formula	space group	system	method	remark	result
precursor complex of the gas-phase MoO2Br2 + HOSiH2OSiH2OH reaction yielding MoO(OSiH2OSiH2OH)(OH)Br2	-	singlet; second reactant: a molecular model of a pair of neighbouring silanols; surface modeled: silica	ωB97X-D3(BJ)	-	distance between the H and O atoms whose bond is broken in the reaction 0.97 Å; bond order (Mayer) of the H–O bond broken on going from reactants to products 0.93; r_Mo–O (bond formed during the reaction) 4.19 Å; Mo–O Mayer BO (bond made in the reaction) 0.00; r_H–O (bond formed during the reaction) 2.06 Å; H–O Mayer BO (bond made in the reaction) 0.03
InGaZnO4	P2/m, No. 10	zinc divacancy (V_{Zn}–V_{Zn}), Ga and Zn ordered in rows, charge -1, spin 1/2, about C1 symmetry, nucleus: In with 6 O at 2.07 to 2.30 Å, 3.9 Å from the atom with the most spin	PBEsol on HSE06 geometries	the isotropic part lacks core polarization	¹¹⁵In isotropic hyperfine constant -7.72 MHz; ¹¹⁵In anisotropic HF coupling A_aniso (A∥ = A_iso + 2A_aniso) 0.22 MHz